When the reaction SiH2Cl2(g) → SiHCl2* + H* (dissociative adsorption) at the two atoms of one dimer (bare Si and bare Si) on clean Si(001)-(2×1) with one top-layer P neighbour that is not bonded to the reaction site, at the nearest like site (2.36 nm² surface cell) is calculated with rev-vdW-DF2//r2SCAN+rVV10 (remark: r2SCAN+rVV10 missed its lab check on barriers), the activation barrier (from the adsorbed state) is 0.34 eV, the transition-state energy (relative to the separated reactants) is -0.13 eV, the reverse barrier is 2.09 eV and the overall barrier (largest rise from any state to a later one) is 0.34 eV.
When YRh3B2 in P6/mmm (r²SCAN geometry) is calculated with r2SCAN + Boltzmann transport with a constant mean free path (remark: this method missed its lab check; a component's sign depends on the scattering that is assumed; the bands' parts of the mean Hall coefficient nearly cancel, so unequal scattering could change even its sign; so anisotropic that a polycrystal's value can lie far from the mean), the ordinary weak-field Hall coefficient at 295 K (negative if electron-like) (field along a) is 1.32 ×10⁻¹⁰ m³/C, the ordinary weak-field Hall coefficient at 295 K (negative if electron-like) (field along c) is 0.221 ×10⁻¹⁰ m³/C and the ordinary weak-field Hall coefficient at 295 K (negative if electron-like) (averaged over directions) is 0.952 ×10⁻¹⁰ m³/C.